At the PBEsol level, GaAlSb2 (space group Pmc21) shows a harmonic mean of the directional hole effective masses of 0.116 m₀.